AgCuAsO4 (No. 82), Pb atom occupying an Ag lattice site (Pb_Ag), 1/4 substitution | r2SCAN+rVV10 | substitutional energy: -1.34 eV